Simulation summary

orthorhombic CuIrAl in Pmmm
functional: PET-OMat-S (machine-learned potential)
cell volume per atom: 16.5 Å³/atom

hexagonal BSb in P-6m2
functional: rev-vdW-DF2
cell volume per atom: 23.0 Å³/atom